First-principles data

compound, system, functional, remark, result
one N atom replacing one O atom in a-InGaZnO4 cooled at a rate of 270 K ps⁻¹, "O position, pre-defect bond distances (Å): 1.83 (Ga), 2.02 (Zn), 2.14 (In), 2.21 (In)", DD-PBE0, "a learned potential made the glass; not checked against measurements, and a related check on crystals missed; a single hole may be bound too weakly; one site in one model", (0/+1) CTL below the CBM 1.65 eV; (-1/0) CTL below the CBM 1.67 eV; (0/+1) CTL above the VBM 1.96 eV; (-1/0) CTL above the VBM 1.94 eV
amorphous SiN:H network in which H makes up 20% of the atoms (Si44N62H26 cell), "reaction Si-H + H2S → Si-SH + H2 of one molecule with one Si-H bond, for one typical Si–H bond of length 1.48 Å, with Si bound to 2 H and 2 N and the departing H bound to 1 Si", transition-state theory on r²SCAN+rVV10, "not checked against measurements; the glass is a bond-switching model; other bonds change too; includes the molecule's move from another atom, where it may react more easily; no tunnelling or back reaction", "log10 of the frequency factor in s⁻¹ at 25 °C, zero-point term included 14.3; log10 of the first-order rate constant in s⁻¹ at 400 °C for a molecule adjacent to the bond 5.6; log10 of the frequency factor in s⁻¹ at 400 °C, zero-point term included 13.8; log10 of the first-order rate constant in s⁻¹ at 900 °C for a molecule adjacent to the bond 9.0; log10 of the frequency factor in s⁻¹ at 900 °C, zero-point term included 13.7"